Calculated properties

Cu3AgGe2S6 (space group P1) by HSE06 → V/N 19.5 Å^3/atom